{"formula": "gittinsite (CaZrSi₂O₇)", "expt.": "density 3.62 g/cm³ (gittinsite, calculated from X-ray cell)", "xc": "DFT (r2SCAN)", "density [g/cm³]": 3.64, "energy above competing phases [meV/atom]": 9, "cohesive energy [eV/atom]": 6.71}
{"formula": "AlB", "sg": "P6₃/mmc, #194", "xc": "r2SCANh", "density [g/cm³]": 2.96}